{"formula": "oxygen interstitial in low-density a-InGaZnO4 with a density of 4.75 g cm⁻³", "case": "at a site where it rests at charge 0 as a peroxide ion, with O bonded to Zn at 1.96 Å, Ga at 2.13 Å, and O bonded to Zn at 2.02 Å, In at 2.16 Å, Fermi level at the conduction band minimum, against ½O2", "xc": "DFT (r2SCAN)", "remark": "a learned potential made the glass; not checked against measurements, and a related check on crystals missed; a single hole may be bound too weakly; one site in one model", "E_form, charge state -1 [eV]": -0.38}
{"formula": "Si0.5Ge0.5(100)(2×1) surface with one hydrogen atom bonded to each end of every dimer", "case": "O atom (bonded to 2 Si of the surface) of reacted O3 (split into O (on Si) and O2 (on Ge and Si)), 0.82 nm⁻² coverage", "xc": "HSE06 ΔSCF on r²SCAN+rVV10 geometries", "remark": "one random arrangement of the alloy; other products may be lower", "O 1s BE (vs. E_vac of the adsorbate-free surface, one-point calibration to experiment) [eV]": 535.87}
{"formula": "CoSi (cobalt monosilicide)", "sg": "P213, no. 198", "case": "Ta_Si defect", "xc": "DFT-PBEsol", "remark": "not checked against measurements", "formation energy relative to the most stable Ta site in the extreme Co-rich limit, where a native defect has zero formation energy [eV]": 0.00, "formation energy relative to the most stable Ta site in the extreme Si-rich limit, where a native defect has zero formation energy [eV]": 0.39, "ΔEf relative to the most stable Ta site (midpoint chemical potentials) [eV]": 0.00}
{"formula": "a-In–Ga–Zn–O with cation ratio In:Ga:Zn = 1:1:2", "case": "O atom (neighbours Zn at 1.83 Å (which has 3 O), Ga at 1.85 Å (4 O), Zn at 1.95 Å (5 O); 3.5 Å from the defect) at an O vacancy holding one H (charge +1; as H on metal; the missing O was bonded to 1 Ga and 2 Zn; nearest metals Ga at 1.8 Å, Zn at 2.0 Å, Zn at 2.5 Å, Zn at 3.5 Å and Zn at 3.7 Å)", "xc": "DFT (r2SCAN)", "remark": "such values missed their lab check; a learned potential made the glass", "¹⁷O quadrupole coupling constant (C_Q) [MHz]": 4.58, "EFG asymmetry parameter η": 0.58}
{"formula": "the gas-phase dissociation RuO2 → RuO + O", "xc": "PBE0-D3(BJ)//ωB97X-D3(BJ)", "remark": "not checked against measurements", "0 K bond dissociation energy [eV]": 4.96}
{"formula": "the reaction Mo(N(CH3)2)4* + O* → Mo(CH3NCH2)(N(CH3)2)3* + OH* on Mo(110)", "xc": "RPBE//rev-vdW-DF2", "remark": "this method puts whole depositions too far uphill", "energy of reaction with all species adsorbed separately [eV]": -0.01}
{"formula": "aqueous-phase scission of the aluminum–oxygen bond in Al(OH)2(H2O)-OAl(OH)2(H2O) (a molecular model for Al2O3) by H2SO4", "case": "3 additional explicit water molecules, 1 M preassociated etchant, incoming ligand binds to the metal first", "xc": "ωB97M-V/C-PCM//B3LYP-D4", "remark": "this method missed its lab check; includes the metal's uptake of water; the metal may hold too few waters; forms with a further bridge, which can be much lower, were left out", "G_rel of the reactant complex (RC) at 25 °C, with the infinitely separated reactants set to zero [kJ mol⁻¹]": -31.5, "ΔG of the intermediate vs. separated reactants (bond intact, new ligand other than H2O on the metal, 25 °C) [kJ mol⁻¹]": -122.0, "free energy of the second transition state (Al–O bond breaking and 2 hydrogen transfers) with respect to the isolated reactants at 25 °C [kJ mol⁻¹]": -46.5, "relative free energy of the product complex (PC) at 25 °C, with the sum of the isolated reactants set to zero [kJ mol⁻¹]": -65.1}
{"formula": "amorphous In-Ga oxide (In:Ga = 1:2)", "case": "O atom (bonded to 1 In and 2 Ga; 2.72 Å from the defect) at an O vacancy holding one H (charge -1; as H on metal; the missing O was bonded to 4 In; nearest metals In at 2.0 Å, In at 2.1 Å, In at 2.2 Å, In at 2.8 Å and Ga at 3.3 Å)", "xc": "DFT (r2SCAN)", "remark": "not checked against measurements; a learned potential made the glass; metals trap two of the electrons, and in HSE06 such forms are almost never as stable as charge +1; without the cell's charged background, about 0.2 eV higher per unit of positive charge; with the core hole its sign may differ", "initial-state O 1s binding energy relative to the average for oxygen in the defect-free film [eV]": -0.23, "initial-state ΔBE(O 1s) vs. the same atom without the defect [eV]": -0.38}